Computed values

Formula  System  Functional  Remark  Segregation energy from a substitutional site in bulk TiSi2 (negative if bound) [eV]
Sb substituting for Si at the (101) twin boundary in C54 TiSi2  substituting for Si 2.0 Å from the boundary plane, one solute atom per 0.80 nm², with a the shortest axis and c the longest  r2SCAN  not checked against measurements  0.30